Computed values

## MgCdSn2O6 [Pm]
HSE06 results
mixing energy relative to CdSnO3 and MgSnO3 in the P21/m structure: 18.71 meV per atom